DFT results

Formula & Case & Method & Remark & Result \\
\hline
amorphous HfO2 surface with an OH density of 6.7 nm⁻² & reaction [C4H9S]* + HfCpCl3 → Cl* + [C4H9S]Hf(C5H5)Cl2 (HfCpCl3 = trichloro(cyclopentadienyl)hafnium) at a full inhibitor layer of butanethiol (bound by BuSH + OH* → C4H9S* + H2O; 3.3 per nm²), less one molecule per cell,, 1.19 nm² of surface per supercell & HSE06-D3(BJ)//r2SCAN+rVV10 & not checked against measurements; one patch of a glass that a learned potential made & E(separated products) − E(separated reactants) 0.71 eV \\
amorphous Al2O3 surface with an OH density of 7.2 nm⁻² & reaction [C6H5N]H* + MoO2(acac)2 → [C6H5N]MoO2(acac)* + Hacac (MoO2(acac)2 = bis(acetylacetonato)dioxomolybdenum) at a full inhibitor layer of aniline (bound by aniline + OH* → C6H6N* + H2O; 4.5 per nm²), less one molecule per cell,, 10 Pa gas pressure, 1.11 nm² cell & transition-state theory on HSE06-D3(BJ)//r2SCAN+rVV10 & not checked against measurements; crowded by its periodic images; one patch of a glass that a learned potential made; the slab has a lower form; with estimated vibrations & Arrhenius activation energy of the reaction from the adsorbed state at 250 °C 1.72 eV; log10[k(250 °C)/s⁻¹] for the adsorbed precursor state reacting -6.2 \\
bare Ru(0001) & reaction NiCp2 → Ni(C5H5)* + C5H5* (NiCp2 = bis(cyclopentadienyl)nickel) at a full inhibitor layer of aniline (bound by aniline → C6H6N* + ½ H2; 1.9 per nm²), less one molecule per cell,, 1.57 nm² cell, gas at 10 Pa & transition-state theory on rev-vdW-DF2//r2SCAN+rVV10 & not checked against measurements; a higher saddle may lie on the way; from a constrained structure, not a true saddle; with estimated vibrations & Arrhenius activation energy of the reaction from the adsorbed state at 250 °C 0.26 eV; log10[k(250 °C)/s⁻¹] for the adsorbed precursor state reacting 11.2; lg(k_rev/s⁻¹), T = 250 °C 3.5; decadic logarithm of the reaction probability per incident molecule at 250 °C 0.0 \\
clean tungsten (110) surface & reaction W-[C4H11Si]* + HfCl4 → W-HfCl3* + [C4H11Si]Cl at a full inhibitor layer of butylsilane (bound by SiH3(nBu) → SiC4H11* + ½ H2; 4.7 per nm²), 10 Pa gas pressure, 1.48 nm² cell & transition-state theory on r2SCAN+rVV10 & not checked against measurements; from a constrained structure, not a true saddle; with estimated vibrations & base-10 logarithm of the Arrhenius A factor for reaction from the adsorbed precursor state in s⁻¹ at 250 °C 11.3; log10[k(250 °C)/s⁻¹] for the adsorbed precursor state reacting -18.3 \\
clean copper (111) surface & tricarbonyl(trimethylenemethane)ruthenium adsorbed on a full inhibitor layer of p-toluidine (bound by toluidine → C7H8N* + ½ H2; 4.0 per nm²), 1.48 nm² of surface per supercell & rev-vdW-DF2//r2SCAN+rVV10 & not checked against measurements & adsorption energy of the intact molecule, negative when bound -0.36 eV \\
clean (100)-oriented TiN surface & reaction [C2H6N]* + Mo(cht)(CO)3 → [C2H6N]Mo(cht)(CO)2* + CO (Mo(cht)(CO)3 = tricarbonyl(cycloheptatriene)molybdenum) at a full inhibitor layer of bis(dimethylamino)dimethylsilane (bound by SiMe2(NMe2)2 → SiC4H12N* + C2H6N*; 1.1 per nm²), less one molecule per cell,, 10 Pa gas pressure, 1.78 nm² cell & transition-state theory on optB88-vdW//r2SCAN+rVV10 & not checked against measurements; a spectator ligand has slipped on or left its metal; an unconfirmed saddle; other bonds change too; with estimated vibrations & log10 of the net turnover frequency in s⁻¹ at 150 °C, neglecting competing reactions -19.3; log10 of the net turnover frequency in s⁻¹ at 250 °C, neglecting competing reactions -13.1; log10 of the net turnover frequency in s⁻¹ at 350 °C, neglecting competing reactions -9.4 \\
amorphous SiO2 with 4.1 OH per nm², carrying the product of O-H* + CoCp2 → O-Co(C5H5)* + CpH & reaction Co(C5H5)* + H2 → CoH(C5H5)* + H* (with that H on an atom that held the fragment), 1.45 nm² cell & rev-vdW-DF2//r2SCAN+rVV10 & not checked against measurements; one patch of a glass that a learned potential made; the precursor's own reaction is doubtful; the slab has a lower form & reaction energy from the separated reactants to the adsorbed products -0.10 eV \\
clean cobalt (0001) surface & reaction Ru(EtCp)(dmpd) → C14H19Ru* + H* (by C-H scission; Ru(EtCp)(dmpd) = (2,4-dimethylpentadienyl)(ethylcyclopentadienyl)ruthenium), 0.84 nm² of surface per supercell & rev-vdW-DF2//r2SCAN+rVV10 & r2SCAN+rVV10 missed its lab check on barriers; a lower, reacted state exists; crowded by its periodic images; the saddle may be that of another motion & activation energy from the adsorbed state 0.59 eV \\